Calculated properties

Compound & Symmetry & Case & Method & Remark & Result & experiment \\
\hline
cesium lithium antimonide (CsLi$_{2}$Sb) & R-3m, No. 166 & - & GGA-PBEsol & - & lowest optical phonon at the zone centre (negative if imaginary) 33.80 cm⁻¹ & - \\
TaPdAl & I4mm & - & GGA-PBEsol & - & density of states within about 0.2 eV of the Fermi level 0.337 states/eV per atom; mean Fermi velocity 4.812 10⁵ m/s; shear modulus (Hill average) 89.16 GPa; Young's modulus (Hill average) 231.4 GPa; elastic constant C11 316.8 GPa; elastic constant C12 112.5 GPa & - \\
Fr$_{2}$MnI$_{2}$Cl$_{4}$ & I4/mmm, No. 139 & +1% biaxial strain in the (001) plane, other dimensions held & GGA-PBEsol & without LO-TO splitting & highest zone-center phonon frequency 338 cm-1 & - \\
scandium gallium aluminum nitride (ScGaAlN$_{3}$) & P3m1, No. 156 & -1.5% biaxial strain in the (0001) plane & DSH & - & calculated smallest direct gap 3.440 eV & - \\
AgAlTe2 & I-42d & - & HISS+SOC & - & calculated smallest direct gap 2.247 eV & band gap = 2.27 eV \\
GeSi11C2 & R3m & -0.8% uniaxial strain along [0001] & GGA-PBEsol & without LO-TO splitting & highest zone-center phonon frequency 730 cm-1 & - \\
ordered TaMo$_{0.5}$W$_{2.5}$ & P-4m2, No. 115 & - & GGA-PBEsol & - & formation energy -0.1 eV/atom & - \\
calcium zinc oxide (Ca$_{2}$Zn$_{3}$O$_{5}$) & R3m, No. 160 & - & MACE-MPA-0 (machine-learned potential) & - & lowest optical phonon at the zone centre (negative if imaginary) 24.08 cm⁻¹ & - \\